crystal, symmetry, system, functional, remark, result
VSiC2, "R3m, rhombohedral", -, vdW-DF-cx, -, electronic density of states near the Fermi level (within about 0.2 eV) 0.531 states/eV per atom; average band velocity magnitude at EF 2.526 10⁵ m/s
Na2CuSnCl6, "R3, rhombohedral", -, DFT-r2SCAN, -, electronic density of states near the Fermi level (within about 0.2 eV) 0.205 states/eV per atom
TaWMo4CuIr, "Pmm2, orthorhombic", +2% isotropic strain within the (010) plane, DFT-r2SCAN, "doubtful: the average over energy may be far from the value at the Fermi level itself, and can even change the other way", electronic density of states near the Fermi level (within about 0.2 eV) 1.090 states/eV per atom
Ca2Cu3PdGe2P2, "C2, monoclinic", -, vdW-DF-C09, -, electronic density of states near the Fermi level (within about 0.2 eV) 0.267 states/eV per atom